Computed values

crystal  symmetry  theory  result
Ca3In2Br8  C2/m, #12  r2SCAN+rVV10 shifted to the HSE06 gap  n∞ 1.88; high-frequency dielectric constant 3.54; RI at 589 nm 1.95; optical anisotropy Δn in the long-wavelength limit 0.034; 589 nm birefringence 0.041; Abbe number (νd) 18
NaCo2InF8  Cmmm, #65  r2SCAN+U shifted to the HSE06 gap  n∞ 1.49; high-frequency dielectric constant 2.23; RI at 589 nm 1.50; optical anisotropy Δn in the long-wavelength limit 0.033; 589 nm birefringence 0.035; Abbe number (νd) 62
CaHgCl2  R-3m, #166  r2SCAN+rVV10 shifted to the HSE06 gap  n∞ 1.90; high-frequency dielectric constant 3.62; RI at 589 nm 1.98; optical anisotropy Δn in the long-wavelength limit 0.098; 589 nm birefringence 0.143; Abbe number (νd) 14
RbKMgCl4  I4mm  r2SCAN+rVV10 shifted to the HSE06 gap  n∞ 1.62; high-frequency dielectric constant 2.62; RI at 589 nm 1.64; optical anisotropy Δn in the long-wavelength limit 0.002; 589 nm birefringence 0.002; Abbe number (νd) 51
AgScZrSe4  Imma, #74  r2SCAN+rVV10 shifted to the HSE06 gap  n∞ 3.06; high-frequency dielectric constant 9.34; RI at 589 nm 3.65; optical anisotropy Δn in the long-wavelength limit 0.052; 589 nm birefringence 0.327; energy at which direct absorption first reaches 1 per micrometre 1.04 eV
GdY3V4O16  C222, #21  r2SCAN shifted to the HSE06 gap  n∞ 2.03; high-frequency dielectric constant 4.12; RI at 589 nm 2.08; optical anisotropy Δn in the long-wavelength limit 0.166; 589 nm birefringence 0.180; Abbe number (νd) 28
KAgMgF4  I4mm  r2SCAN shifted to the HSE06 gap  n∞ 1.51; high-frequency dielectric constant 2.27; RI at 589 nm 1.52; optical anisotropy Δn in the long-wavelength limit 0.010; 589 nm birefringence 0.011; Abbe number (νd) 66
Sr3LaAs3  P213  r2SCAN+rVV10 shifted to the HSE06 gap  n∞ 3.04; high-frequency dielectric constant 9.27; RI at 589 nm 3.94; energy at which direct absorption first reaches 1 per micrometre 1.67 eV; computed optical absorption onset relative to Eg 0.02 eV; energy at which direct absorption first reaches 10 per micrometre 2.14 eV